{"compound": "Ge-I", "system": "Zr_Ge", "method": "DD-RSH-CAM", "nearest-neighbour Zr–Ge distance, charge state 0 [Å]": 2.56, "distance of the Zr atom from the lattice site, charge 0 [Å]": 1.15, "nearest-neighbour Zr–Ge distance, charge state -1 [Å]": 2.65, "distance of the Zr atom from the lattice site, charge -1 [Å]": 2.25}